| Formula | Symmetry | Method | Result |
|---|---|---|---|
| rhombohedral Cs₂F₁₂Sc₃Tl | R3̄m, rhombohedral | r2SCAN | average Bader charge of Cs 0.94 e; average Bader charge of Tl 0.89 e; average Bader charge of Sc 2.25 e; average Bader charge of F -0.79 e |
| rhombohedral PSnTi₂ | R3m, rhombohedral | r2SCAN | average Bader charge of Ti 1.30 e; average Bader charge of Sn -0.86 e; average Bader charge of P -1.74 e |
| monoclinic Br₆CsMo | C2/c, monoclinic | r2SCAN+U+rVV10 | average Bader charge of Cs 0.86 e; average Bader charge of Mo 1.81 e; average Bader charge of Br -0.44 e |
| Ca2Cu3O5 | Cmmm | r2SCAN | average Bader charge of Ca 1.58 e; average Bader charge of Cu 1.04 e; average Bader charge of O -1.26 e |
| Rb2MnU3O11 | R-3c | r2SCAN+U | average Bader charge of Rb 0.87 e; average Bader charge of Mn 1.62 e; average Bader charge of U 3.03 e; average Bader charge of O -1.13 e |
| orthorhombic CoRh₅ | Pmmm, orthorhombic | r2SCAN | average Bader charge of Co 0.41 e; average Bader charge of Rh -0.08 e |
| tetragonal Ge₂Sc₄Sn | I4̄2d, tetragonal | r2SCAN | average Bader charge of Sc 1.49 e; average Bader charge of Sn -1.91 e; average Bader charge of Ge -2.03 e |
| Sr2Pt3Ga5 | Ibam | r2SCAN | average Bader charge of Sr 1.40 e; average Bader charge of Pt -1.29 e; average Bader charge of Ga 0.21 e |
| CsTlPbS2 | C2/m | r2SCAN+rVV10 | average Bader charge of Cs 0.78 e; average Bader charge of Tl 0.46 e; average Bader charge of Pb 0.91 e; average Bader charge of S -1.07 e |
| monoclinic Ba₆Br₃PRh₂ | C2/m, monoclinic | r2SCAN+rVV10 | average Bader charge of Ba 1.26 e; average Bader charge of Rh -1.59 e; average Bader charge of P -1.82 e; average Bader charge of Br -0.85 e |
| cubic Ca₆NbO₈ | Fm3̄m, cubic | r2SCAN | average Bader charge of Ca 1.54 e; average Bader charge of Nb 2.40 e; average Bader charge of O -1.46 e |
| orthorhombic AgCs₄I₃ | Cmmm, orthorhombic | r2SCAN+rVV10 | average Bader charge of Cs 0.79 e; average Bader charge of Ag -0.73 e; average Bader charge of I -0.82 e |
| Li2CoP4O12 | C2/c | r2SCAN+U | average Bader charge of Li 0.93 e; average Bader charge of Co 1.50 e; average Bader charge of P 3.89 e; average Bader charge of O -1.58 e |
| monoclinic AgCl₄K | C2/c, monoclinic | r2SCAN+rVV10 | average Bader charge of K 0.88 e; average Bader charge of Ag 0.92 e; average Bader charge of Cl -0.45 e |
| hexagonal Laves phase Os₂Tm | - | r2SCAN | average Bader charge of Tm 1.61 e; average Bader charge of Os -0.81 e |
| rhombohedral AgPt₂Zn | R3̄m, rhombohedral | r2SCAN | average Bader charge of Pt -0.40 e; average Bader charge of Ag 0.18 e; average Bader charge of Zn 0.63 e |
| orthorhombic Pt₂Ru₃V₃ | Pmmm, orthorhombic | r2SCAN | average Bader charge of V 1.19 e; average Bader charge of Ru -0.37 e; average Bader charge of Pt -1.24 e |
| monoclinic Ag₈La₃Zn₃ | C2/m, monoclinic | r2SCAN | average Bader charge of La 1.51 e; average Bader charge of Ag -0.54 e; average Bader charge of Zn -0.07 e |
| tetragonal AuBa₂Ga₄Pt₃ | P4̄m2, tetragonal | r2SCAN | average Bader charge of Ba 1.31 e; average Bader charge of Pt -1.21 e; average Bader charge of Au -0.79 e; average Bader charge of Ga 0.45 e |
| CsScGe2Br8 | P-3 | r2SCAN+rVV10 | average Bader charge of Cs 0.87 e; average Bader charge of Sc 1.91 e; average Bader charge of Ge 1.01 e; average Bader charge of Br -0.60 e |
| triclinic AgCrS₄Ti | P1, triclinic | r2SCAN | average Bader charge of Ag 0.51 e; average Bader charge of Cr 1.40 e; average Bader charge of Ti 1.87 e; average Bader charge of S -0.94 e |
| triclinic Cl₃H₆N₂Sc | P1̄, triclinic | r2SCAN+rVV10 | average Bader charge of Sc 2.05 e; average Bader charge of N -1.23 e; average Bader charge of H 0.43 e; average Bader charge of Cl -0.72 e |
| tetragonal AlCu₂Y₂ | P4/mbm, tetragonal | r2SCAN | average Bader charge of Y 1.57 e; average Bader charge of Cu -1.31 e; average Bader charge of Al -0.53 e |
| triclinic Ag₂Br₈CsNb | P1̄, triclinic | r2SCAN+rVV10 | average Bader charge of Cs 0.87 e; average Bader charge of Ag 0.51 e; average Bader charge of Nb 2.14 e; average Bader charge of Br -0.50 e |